DFT results

formula & space group & system & theory & remark & result \\
\hline
sapphire (Al$_2$O$_3$) & - & vacancy–F complex (V$_{\mathrm{O}}$–F$_{\mathrm{O}}$), charge 0, spin 1/2, about C1 symmetry, nucleus: Al with 4 O at 1.84 to 1.97 Å and 1 F at 2.07 Å, 2.62 Å from the atom with the most spin & DD-PBE0 on HSE06 geometries & - & N↑ − N↓ in the atom's Voronoi cell 0.234 electrons \\
β-Si3N4(0001) with 6.0 OH and 6.0 NH per nm² & - & etch step (*N)2(*NH)SiF + HCl(g) → (*N)2SiClF···*NH2 (HCl adding across the Si-N back bond (to *NH)), 1.50 nm² cell & r2SCAN+rVV10 & not checked against measurements; the surface is metastable, as it has a lower form & energy of adsorption before reaction (negative = favourable) -0.27 eV; ΔE$_{rxn}$ from isolated reactants to product 0.78 eV \\
clean C54 TiSi$_2$(001) surface & - & C atom (bonded to H and 2 C; one of 2 alike) of intact adsorbed HfCp(NMe2)3, coverage 0.64 per nm² & PBEsol ΔSCF on r2SCAN+rVV10 geometries & not checked against measurements; the thin slab distorts; the surface is metastable, as it has a lower form; partly dissociated, with a bond stretched by over 18% & core-level C 1s binding-energy shift (relative to C bonded to H, 2 C and Hf in gaseous HfCp(NMe2)3, after adding the adsorbate-free surface's work function) -1.84 eV \\
gas-phase dissociative electron attachment e⁻ + Mo(cod)(CO)3 → Mo(CO)3⁻ + cod & - & cod: 1,5-cyclooctadiene & PBE0-D3(BJ)//ωB97X-D3(BJ) & not checked against measurements & thermochemical onset at 0 K 1.08 eV \\
amorphous In-Ga-Zn-O (In:Ga:Zn = 2:1:3) & - & O atom (bonded to 1 In and 3 Zn; 2.40 Å from the defect) at interstitial H (charge -1; as H on metal; nearest metals Zn at 1.6 Å, Zn at 1.9 Å, Zn at 2.1 Å, Zn at 2.3 Å and Zn at 3.0 Å) & LAK on r2SCAN geometries & such values missed their lab check; a learned potential made the glass; usually not the lowest form at this charge & C_Q(¹⁷O) -2.68 MHz \\
sublimation Fe2(C4H14NSi2)4(s) → Fe2(C4H14NSi2)4(g) (C4H14NSi2 has SMILES C[SiH](C)[N-][SiH](C)C) & - & molecular crystal, space group P-1, 1 formula unit per primitive cell & r2SCAN+rVV10//rev-vdW-DF2 & the same calculation in rev-vdW-DF2 missed its lab check on differences between like compounds; the crystal's bond lengths may be wrong, to judge by measurements & static sublimation energy without vibrational contributions 166.6 kJ mol⁻¹; sublimation enthalpy at 298 K from the static energy with a −2RT correction 161.6 kJ mol⁻¹ \\
Si & - & substitutional Zr atom (Zr$_{\mathrm{Si}}$), neutral, Zr relaxed off the site & PBEsol (partly with r2SCAN force constants) + T-matrix and Boltzmann transport & the same calculation in r2SCAN missed its lab check; from a small supercell, whose images affect the defect strongly & phonon thermal conductivity at room temperature and a defect density of 1 × 10¹⁷ cm⁻³ 131 W/(m·K); κ$_{lat}$(300 K) at a defect concentration of 1×10¹⁸ cm⁻³ 125 W/(m·K); k$_L$ (300 K, defect conc. 1e19 cm⁻³) 99.4 W/(m·K); lattice heat conductivity for 1 × 10²⁰ defects per cubic centimetre at room temperature 52.0 W/(m·K) \\
Sn_In near the a-HfO$_2$/a-In$_2$O$_3$ interface & - & 3.0 Å into the amorphous In2O3 from interface 1 & r2SCAN & one site in one model; one charge is only metastable; the glass itself may hold the carrier; includes a wider rearrangement of the stack; the same calculation in HSE06 missed its lab check & defect level (+2/+1) above E$_V$ of a-In$_2$O$_3$ -0.16 eV \\
oxygen vacancy (V_O) in the vicinity of the HfSiO$_4$/Si(001) interface & - & 5.7 Å into the amorphous HfSiO4 from interface 2, the lower (001) face of Si against HfSiO4, at a site bonded to 2 Si & HSE06 & one site in one model; one charge is only metastable; this method missed its lab check & energy of the +1/0 charge transition level above the valence-band maximum of silicon -0.85 eV; trap level depth E$_c$ − E$_t$ for the +1/0 transition, relative to E$_c$ of silicon 1.98 eV; defect level (+1/0) above E$_V$ of a-HfSiO$_4$ 2.34 eV; energy from the +1/0 transition level up to the amorphous HfSiO$_4$ CBM 3.56 eV \\
amorphous In-Ga-Zn oxide (In:Ga:Zn = 1:3:6) & - & Zn atom (neighbours O at 1.92, 1.96 and 1.96 Å; nearest metal Zn at 3.02 Å; 1.78 Å from the defect) at an O vacancy (charge +1; the missing O was bonded to 1 Ga and 3 Zn; nearest metals Zn at 1.8 Å, Ga at 1.8 Å, Zn at 2.4 Å, Zn at 2.7 Å and Zn at 3.3 Å) & LAK on r2SCAN geometries & not checked against measurements; a learned potential made the glass; the isotropic part lacks core polarization; this form is never the stable one in HSE06 & A$_{iso}$(⁶⁷Zn) 73.7 MHz; principal value of A(⁶⁷Zn) with the smallest magnitude 65.0 MHz; principal value of A(⁶⁷Zn) with the second-largest magnitude 68.7 MHz; ⁶⁷Zn hyperfine coupling A$_{zz}$ (largest-magnitude principal value) 87.4 MHz \\
gaseous MoOFCl & - & name: chlorofluorooxomolybdenum & CCSD(T)//ωB97X-D3(BJ) & not checked against measurements & vertical ionisation energy (VIE) 9.65 eV; first adiabatic ionization energy 9.38 eV; vertical first electron affinity 1.81 eV; adiabatic electron affinity 1.94 eV; VDE of the anion 1.98 eV \\
Si (Fd-3m) with Bi on 0.781% of the Si sites (3.9×10²⁰ cm⁻³) & - & periodic array of neutral dopants, at the undoped r2SCAN lattice, no spin-orbit coupling & r2SCAN & the same calculation in HSE06 missed its lab check & Fermi level relative to the valence band maximum 0.904 eV; electron optical mass 0.340 m_0; bare plasma energy 1.25 eV \\
cleavage of the InCl$_2$–NH$_3$ bond in gas-phase InCl$_2$(NH$_3$) & - & - & PBE0-D3(BJ)//ωB97X-D3(BJ) & not checked against measurements & energy required to break the bond at T = 0 K 0.88 eV \\
3C-SiC & F-43m & Cr on C's site, charge +1, 3 unpaired electrons, Cr relaxed off the site, like an interstitial beside a vacancy, no free-carrier scattering & PBEsol (partly with r2SCAN force constants) + T-matrix and Boltzmann transport & the same calculation in r2SCAN missed its lab check on dopants that give free carriers; the defect's scattering is probably a little low; leaves out scattering by the defect's spin or reorientation; may not be converged in the phonon mesh & defect concentration giving Δκ$_L$/κ$_L$,0 = −10% at room temperature 2.3e+18 cm⁻³; defect concentration giving Δκ$_L$/κ$_L$,0 = −50% at room temperature 3e+19 cm⁻³ \\
F on O's site in amorphous In-Ga oxide (In:Ga = 1:5) & - & at an O site originally bonded to Ga at 1.84 Å, Ga at 1.87 Å, In at 2.09 Å & DD-PBE0 & a learned potential made the glass; not checked against measurements; one site in one model; includes a lasting rearrangement of the glass & (+/-) CTL below the CBM 0.16 eV \\
[Ru(C$_6$H$_5$O$_2$)(H$_2$O)$_4$]2+ cation in aqueous media & - & octahedral, doublet, ligand bound by 1 phenolic O and 1 phenolic OH, protonated at coordinated phenolic O; ligand, in any protonation state: catecholate & ωB97M-V/SMD//B3LYP-D4 with 12 explicit outer waters & - & total outer-water charge (IAO) 0.77 e \\
SiH3SiHSiH3 adsorbed on Si-terminated CoSi2(111) & - & - & RPBE//rev-vdW-DF2 & the same calculation in rev-vdW-DF2 missed its lab check; a bond is so stretched that an adsorbate may be little more than its pieces; some starts fell apart, so it may be short-lived & formation energy ΔE$_f$ with respect to gaseous SiH$_4$ and H$_2$ -0.50 eV \\
the reaction cyclo[C(C(C)(CH2))CCHC(CH3)(O)CHCH]* → cyclo[C(C(C)(CH2))CCC(CH3)(O)CHCH]* + H* on Ru(10-11) & - & - & optB88-vdW//rev-vdW-DF2 & not checked against measurements & reaction energy for separately adsorbed reactants and products -0.06 eV \\
one Zn atom on free-standing monolayer 1T-SnS2 with one S vacancy in the upper face & - & - & r2SCAN+rVV10 & not checked against measurements; may not be converged; a trap on the path costs more to leave; from below, a trap on the path costs more to leave & crossing barrier from the upper face to the lower face, with the landed adatom as initial state 0.32 eV; E$_a$ for penetration of the sheet from below, from the landing site 0.68 eV \\
gas-phase dissociation ZnH(NMe2)⁻ → Zn(NMe2)⁻ + H & - & - & ωB97M-V//ωB97X-D3(BJ) & not checked against measurements; the ion is at best metastable & 0 K dissociation energy 1.85 eV \\
gas-phase dissociative ionization e⁻ + BH(NMe3) → B(NMe3) + H⁺ + 2 e⁻ & - & - & PBE0-D3(BJ)//ωB97X-D3(BJ) & not checked against measurements; a ground state's spin is unsure & thermochemical onset at 0 K 17.10 eV \\
HCOOH adsorbed on W(110)-(2×1)-O with 0.5 ML O in threefold hollows & - & coverage 0.88 per nm², intact & vdW-DF2 & not checked against measurements; at best metastable, as a reacted form is lower in r2SCAN+rVV10 & electronic adsorption energy ΔE$_{ads}$, exothermic negative -0.43 eV \\
8-formula-unit CaTiO$_3$ perovskite supercell with 2 Sn substituted for Ti & - & one quasi-random cell, stress-free, space group P21, pseudocubic axes a ≤ b ≤ c & LDA & the same calculation in r2SCAN+rVV10 missed its lab check; the cell is polar, so this may be a frozen ferroelectric's response & soft-mode frequency (E ∥ a) 42 cm^-1; b-axis soft-mode frequency 72 cm^-1; soft-mode frequency along the c axis 72 cm^-1; a-axis soft-mode contribution normalized to the a-axis ionic dielectric constant 0.52; soft-mode dielectric strength normalised to the sum over all polar phonons (E ∥ b) 0.69; soft-mode fraction of the ionic dielectric constant along c 0.26 \\
gaseous IrCl(CO) & - & name: carbonylchloroiridium & r2SCAN-D4//ωB97X-D3(BJ) & not checked against measurements & vertical ionisation energy (VIE) 9.66 eV; first adiabatic ionization energy 9.15 eV; vertical first electron affinity 3.08 eV; adiabatic electron affinity 3.26 eV; VDE of the anion 3.33 eV \\
Sr$_3$Ir$_4$Sn$_4$ & I$\bar{4}$3m, No. 217 & r2SCAN structure & r2SCAN + SOC & - & G/A (ballistic) across (001) 0.218 ×10¹⁵ S/m²; G/A (ballistic) across (110) 0.215 ×10¹⁵ S/m²; G/A (ballistic) across (111) 0.210 ×10¹⁵ S/m² \\
HfRhSn & P$\bar{6}$2c, No. 190 & r2SCAN structure & HSE06 + Boltzmann transport with a constant mean free path & not checked against measurements & transverse ordinary magnetoresistance Δρ/ρ$_0$ (three-axis mean, B × mean free path = 100 T·nm) 1.0 %; transverse ordinary magnetoresistance Δρ/ρ$_0$ (three-axis mean, B × mean free path = 1000 T·nm) 45 %; longitudinal orbital magnetoresistance Δρ/ρ at Bℓ = 100 T nm, averaged over three axes 0.60 %; longitudinal orbital magnetoresistance Δρ/ρ at Bℓ = 1000 T nm, averaged over three axes 27 % \\
monoclinic ZrO2 & P21/c & Ge on Zr's site & r2SCAN & - & germanium Bader net charge at a total defect charge of +2 2.53 e; germanium Bader net charge at a total defect charge of 0 2.49 e; germanium Bader net charge at a total defect charge of -2 1.43 e \\
SiO2 on Si(001) & - & Si dangling bond (backed by three Si, a model of the Pb1 centre) with added NH2 (charge 0; 0.6 Å into the amorphous SiO2 from the interface; nearest its centre are N at 0.3 Å, H at 1.1 Å and H at 1.1 Å) in a stack & PBEsol on HSE06 geometries & atoms' shifts narrowly missed their lab check; one small model of the interface & defect-induced initial-state O 1s core-level shift for one atom 4.0 Å from the defect center 0.01 eV; defect-induced initial-state O 1s core-level shift for one atom 4.2 Å from the defect center 0.03 eV; defect-induced initial-state O 1s binding-energy shift for one atom 4.3 Å from the defect center (lower-valued of 2 site types at that distance) -0.07 eV; defect-induced ΔE$_B$(O 1s) (initial state, one atom 4.3 Å from the defect center, higher of 2 distinct values there) 0.08 eV; defect-induced initial-state Si 2p core-level shift for one atom 4.4 Å from the defect center 0.10 eV; defect-induced initial-state O 1s core-level shift for one atom 4.5 Å from the defect center -0.05 eV \\
single Ru atom adsorbed at an A-type, square-microfaceted step of Rh(111) & - & - & RPBE & the same calculation in r2SCAN+rVV10 missed its lab check on barriers; functionals disagree on its spin & hopping activation energy on the upper side of the step, on the terrace 0.209 eV; barrier to adatom hopping along the ascending step edge, on the lower terrace side 0.732 eV; activation energy for hopping down over the step edge, starting at the upper edge 0.613 eV; saddle-point energy for hopping down the step relative to the terrace-diffusion saddle point 0.459 eV; push-out barrier for step descent, from the upper edge 0.213 eV; step-edge (Ehrlich–Schwoebel) barrier for interlayer exchange, descent saddle minus terrace saddle 0.059 eV \\
two-atom system of uncharged He and Y in free space & - & lowest electronic state found, head-on collision, by centre-of-mass energy & scalar-relativistic r2SCAN & not checked against measurements & distance of closest approach at 1 eV 1.817 Å; distance of closest approach at 3 eV 1.523 Å; distance of closest approach at 10 eV 1.221 Å; distance of closest approach at 30 eV 0.933 Å; distance of closest approach at 100 eV 0.645 Å; distance of closest approach at 300 eV 0.4389 Å \\
AlBr$_3$(a) → AlBr$_2$(a) + Br(a) on Al$_3$Sc(111)-Al/Sc & - & - & harmonic transition-state theory on rev-vdW-DF2 & this method missed its lab check on barriers & log10 k$_{fwd}$ (s⁻¹) at 200 °C 11.7; log10 k$_{fwd}$ (s⁻¹) at 300 °C 11.9; log10 k$_{fwd}$ (s⁻¹) at 400 °C 12.0; lg(k$_{rev}$/s⁻¹) at 300 °C, site-normalised, unit coverages 10.0; log10 of the reaction probability per gas-surface collision at 300 °C 0.0 \\
reaction of OH⁻(aq) with the low-k SiOCH model cluster Si(OH)F$_2$-CH$_3$ that cleaves the Si–C bond & - & 3 further explicit waters, etchant at 1 mol/L, associative path & LC-ωPBE-D3(BJ)/SMD//B3LYP-D4 & this method missed its lab check; the change with temperature is unreliable & log10 of the reaction rate per bond in 1/s from the Eyring equation at 80 °C with 1 M etchant -10.5 \\